Calculations on a surface Ta atom (bonded to 5 N, and to O of the adsorbate; 0.6 Å below the adsorbate-free surface's top heavy atom) beside reacted acetic acid (split into C2H3O (on Ta) and OH (on Ta)) on clean cubic TaN(100) in a distorted geometry (coverage 0.65 per nm²) with r2SCAN+rVV10 (remark: the thin slab distorts; the surface is metastable, as it has a lower form; other products may be lower) yield a shortest bond length Ta-N of 2.15 Å, a longest bond length Ta-N of 2.32 Å and a bond length Ta-O (to the adsorbate) of 2.13 Å.